## orthorhombic HZO (space group Cmmm), Nᵢ center
DFT (r2SCAN) results
Bader charge of the N atom in charge state +3: 0.49 e
Bader charge of the N atom in charge state +2: 0.18 e
Bader charge of the N atom in charge state +1: -0.18 e
Bader charge of the N atom in charge state 0: -0.52 e
Bader charge of the N atom in charge state -1: -0.93 e
Bader charge of the N atom in charge state -3: -1.63 e